DFT results

According to RPBE on rescaled r²SCAN geometries, cleavage through a sheet of Al on Ru sites in the (0001) plane of Ru in P63/mmc (15.79 Al per nm² or 1 per primitive cell of the plane, neutral cell, cut between atomic planes 2.13 Å apart) (remark: not checked against measurements) has a relaxed W_sep (total for the two surfaces) of 4.36 J/m2.